Computed values

According to vdW-DF-cx, AgK3O2 in Ibam has a formation energy of -1.13 eV/atom.
According to DFT (PBEsol), LaPdPt2Si2 in P-3m1 has an elastic constant C33 of 183.2 GPa, an elastic constant C44 of 55.84 GPa, a Drude plasma energy (mean over directions) of 4.692 eV, a Drude plasma energy (in the basal plane) of 5.601 eV, a Drude plasma energy (along c) of 1.823 eV and a resistivity times mean free path, ρλ (mean over directions) of 16.47 10⁻¹⁶ Ω m².
According to rigid-ion Morse (force field), GeO4Ti in Cmmm (at p = 15 GPa) has a volume of 9.4 Å³/atom.
At the DFT (PBEsol) level, In7Pb2 in P-31m shows a lattice constant a of 5.875 Å, a lattice constant c of 8.037 Å, a density of 8.419 g/cm³ and a mean distance to the nearest neighbour of 3.286 Å.